Compound; Space group; Case; Method; Remark; Result; measured
1T-RhTe2; P-3m1, no. 164; under biaxial strain of +2.4% in the (0001) plane; PET-MAD-S 1.6 (machine-learned potential); -; wavenumber of the lowest-lying optical phonon at the Brillouin zone centre (negative if imaginary) 102.4 cm⁻¹; -
intermetallic Ag2Cu2Al; Immm, no. 71; under biaxial strain of -1.2% in the (100) plane; EAM (force field); -; mean atomic volume 15.0 Å3/atom; -
W2Mo2Se7Te; P3m1, no. 156; -; LDA; -; theoretical bandgap energy 0.48 eV; -
FeCoMnNi; Pmmm; -; PBEsol; not the ground state; net spin moment 1.08 Bohr magnetons per atom; FeCoMnNi (fcc, Fm-3m): saturation moment per atom = 0.19 μB (as-cast, not at 0 K)
RhCo3; Cmmm; -; r2SCAN; -; "electronic DOS in a window of about ±0.2 eV centered on the Fermi energy 0.833 states/eV per atom; Fermi-surface average of vF 3.773 10⁵ m/s; DOS spin polarization near EF -59.07 %; largest on-site spin moment 2.018 μB"; -
Pb4C3Ge; P-43m; -; PBE; -; mean atomic volume 22.3 Å3/atom; -
cadmium zinc tin oxide CdZnSn2O6; R3, no. 146; under biaxial strain of +1% in the (0001) plane; SevenNet-0 (machine-learned potential); -; "energy relative to the unstrained structure 2.187 meV per atom; mean in-plane stress σ∥ (positive = tensile) 2.739 GPa"; -
titanium nickel silicide TiNiSi4; P2/c, no. 13; -; LDA; -; electronic DOS in a window of about ±0.4 eV centered on the Fermi energy 0.350 states/eV per atom; -
Sn4GeS3Te2; R3m, no. 160; -; r2SCAN; -; formation energy per atom -0.26 eV atom⁻¹; -
MgSbF5; P21/c, no. 14; +1.6% biaxial strain in (010), no Poisson relaxation; PBE; -; "mean nearest-neighbour distance 2.013 Å; minimum distance from Sb to its nearest neighbors 2.023 Å; maximum distance from Sb to its first-shell neighbors 2.351 Å"; -
intermetallic Li3Ag; Fm-3m, no. 225; -; PBEsol; -; formation energy per atom -0.13 eV atom⁻¹; -
hafnium titanium tungsten oxide Hf2TiWO8; Pmmm, no. 47; uniaxial strain ε = +1.6% along [100]; MACE-MPA-0 (machine-learned potential); -; "energy relative to the unstrained structure 2.596 meV per atom; applied uniaxial stress (σ > 0 for tension) 4.259 GPa"; -